Computed values

HISS + transition-state theory with r2SCAN prefactors run on O vacancy holding two H in amorphous InGaZnO4 (cooled at 270 K/ps), mean across sites (remark: a learned potential made the glass; not checked against measurements) finished: log10 of the lowest-barrier hop rate per second, two H on metals → one H on metal + hydroxyl, charge 0, 100 °C = -6.7, log10 of the lowest-barrier hop rate per second, two H on metals → one H on metal + hydroxyl, charge 0, 250 °C = -1.0, log10 of the lowest-barrier hop rate per second, two H on metals → one H on metal + hydroxyl, charge 0, 400 °C = 2.2